Simulation summary

freestanding Hf0.5Zr0.5O2 membrane with (001) faces and 8 cation layers, derived from the antipolar orthorhombic Pbca polymorph, hkl relative to a 10.0 Å × 5.2 Å × 5.1 Å cell, alternating Hf and Zr cation planes, unpassivated | r2SCAN+rVV10 (remark: not checked against measurements) | σ_surf along the 5.24 Å cell vector (tension-positive convention) 0.89 N/m | tension-positive surface stress at right angles to the cell's 5.24 Å side 1.25 N/m | shear surface stress along the 5.24 Å cell edge (absolute value) 0.00 N/m